Simulation summary

Fe1 Li2 O3 (C2/m) | r²SCAN | lowest spin-wave speed c_min: 6.1 km s⁻¹